Computed values

Compound & Symmetry & System & Theory & Remark & Result \\
\hline
hafnon (HfSiO$_{4}$) & - & pair made of an aluminum dopant on a silicon site and a titanium dopant on a hafnium site, charge +2, spin 3/2, about C1 symmetry, nucleus: O with 1 Al at 1.79 Å and 1 Ti at 1.97 Å, 2.81 Å from the atom with the most spin & DD-PBE0 on HSE06 geometries & - & isotropic ¹⁷O hyperfine constant A$_{iso}$ -25.2 MHz; electron–nuclear dipolar coupling constant T for ¹⁷O (A∥ = A$_{iso}$ + 2T) -33.2 MHz; quadrupolar coupling constant χ of oxygen-17 -10.1 MHz; integrated spin magnetization in the atom's Voronoi volume 0.707 electrons \\
bare rutile TiO2(110) & - & ordered monolayer of the amine C6H7N (R-NH2 → RNH2*, R = phenyl), 2.61 molecules per nm², 1 per cell & optB88-vdW on rev-vdW-DF2 geometries & this kind of calculation missed its lab check; sensitive to the slab's thickness; such changes were mostly too negative & work function change upon coating (vacuum level shift, no band bending) -1.45 eV \\
TaSi$_{2}$ & P6$_{2}$22 & rhodium dopant on a silicon site & RPBE on r2SCAN geometries & not checked against measurements & defect formation energy of dissolved Rh, chemical potentials fixed by bulk Rh and bulk Si 0.52 eV \\
formation of adsorbed 1,3-cyclohexadiene and H* from cyclo[CH$_{2}$CH$_{2}$CH$_{2}$CHCHCH]* on Rh(100) & - & chd: 1,3-cyclohexadiene & RPBE//rev-vdW-DF2 & not checked against measurements & ΔE$_{rxn}$ (species adsorbed separately) -0.16 eV \\
gaseous BMe2(CH2Ph) & - & name: (benzyl)dimethylborane & binary-encounter-Bethe (BEB) theory on G0W0 levels//ωB97X-D3(BJ) & not checked against measurements & electron energy at the peak of the ionisation cross section 70 eV \\
orthorhombic HfO$_{2}$(100) film on an amorphous Al$_{2}$O$_{3}$ substrate & - & O atom (bonded to 2 Al at 1.83 to 1.98 Å and 2 Hf at 2.12 to 2.25 Å; at the interface) in a stack & PBEsol ΔSCF on HSE06 geometries & atoms' shifts narrowly missed their lab check; one small model of the interface & core-level O 1s binding-energy shift (relative to the mean line inside the atom's own layer) 0.86 eV; initial-state part of the O 1s shift (relative to the mean line inside the atom's own layer) 0.36 eV; final-state (screening) part of the O 1s shift (relative to the mean line inside the atom's own layer) 0.50 eV \\
wurtzite GaN & P6$_{3}$mc & pair made of a boron dopant on a gallium site and the fluorine interstitial, charge 0, spin 1/2, about Cs symmetry, nucleus: Ga with 4 N at 1.92 to 1.95 Å, 1.92 Å from the atom with the most spin & PBEsol on HSE06 geometries & - & ⁶⁹Ga quadrupolar coupling constant C$_{Q}$ 24.4 MHz; integrated spin magnetization in the atom's Voronoi volume 0.008 electrons \\
RuAl & Pm$\bar{3}$m & vacancy-mediated yttrium diffusion, replacing aluminum, with an aluminum-site vacancy as its partner & r²SCAN & a structure wasn't relaxed in its final electronic state & q$_{Bader}$(Y) at the transition state 1.46 e; μ(Y) at the transition state 0 μ_B; defect relaxation volume in the saddle-point configuration 14.0 Å³; closest Y-Ru contact in the saddle-point configuration 2.68 Å; closest Y-Al contact in the saddle-point configuration 3.01 Å \\
a-Ga-Zn-O (cation ratio Ga:Zn = 1:1) & - & Ga atom (bonded to 4 O; 3.78 Å from the defect) at an O vacancy (charge 0; the missing O was bonded to 1 Ga and 2 Zn; nearest metals Ga at 1.4 Å, Zn at 1.5 Å, Zn at 1.8 Å, Ga at 3.3 Å and Ga at 3.4 Å) & LAK on r2SCAN geometries & such values missed their lab check; a learned potential made the glass & ⁷¹Ga quadrupole coupling constant (C_Q) -16.4 MHz \\
hydroxylated monoclinic ZrO$_{2}$($\bar{1}$11) surface (4.5 bridging OH/nm²) & - & intact adsorbed RuCpEt(CO)2, surface coverage 0.75 nm⁻² & r2SCAN on r2SCAN+rVV10 geometries & - & ΔE$_{vac}$ (adsorbate-covered minus adsorbate-free surface) -0.78 eV \\
bare Pt(111) & - & ordered monolayer of the thiol C11H24OS (R-SH → RS* + ½ H2, R = 11-hydroxyundecyl) & BEEF-vdW on rev-vdW-DF2 geometries & not checked against measurements; a small difference, which magnifies errors & reaction energy ΔE$_{r}$ per molecule inserted into the monolayer (from 3.75 to 4.28 molecules/nm², negative if downhill) -1.5 eV; reaction energy ΔE$_{r}$ per molecule inserted into the monolayer (from 4.28 to 5.00 molecules/nm², negative if downhill) 0.0 eV \\
gas-phase protolysis MoO2(acac)2 + HCl → MoO2(acac)Cl + Hacac & - & Hacac: acetylacetone (enol), acac: acetylacetonate & transition-state theory with Eckart tunneling on ωB97M-V//ωB97X-D3(BJ) & this method missed its lab check on rates & common logarithm of the high-pressure limiting rate coefficient in cm³ molecule⁻¹ s⁻¹ at 100 °C -18.8; common logarithm of the high-pressure limiting rate coefficient in cm³ molecule⁻¹ s⁻¹ at 200 °C -17.6; common logarithm of the high-pressure limiting rate coefficient in cm³ molecule⁻¹ s⁻¹ at 300 °C -16.8; common logarithm of the high-pressure limiting rate coefficient in cm³ molecule⁻¹ s⁻¹ at 400 °C -16.2 \\